DFT results

At the BEEF-vdW level, the (100) surface of tetragonal Sr₄PbSe₅ in No. 87 (19.6-Å-thick slab) (remark: doubtful: it includes the strain energy of another functional's geometry) shows a γ_surf of 0.5 J/m2.
According to optPBE-vdW, the (010) surface of Pb5CdSe6 in C2/m (12.8 Å film) (remark: doubtful: it includes the strain energy of another functional's geometry) has a γ_surf of 0.4 J/m2.
According to HSE06 hybrid DFT, the (110) surface of tetragonal Y₃Au₂Ga in No. 123 (7.5-Å-thick slab) has a work function φ of 3.5 eV.
According to r2SCAN+rVV10, Ni-site Co in orthorhombic ZrNiB₄ in No. 65 (1/4 substitution) has a density of states N(E) averaged over approximately EF ± 0.4 eV of 0.294 states/eV per atom.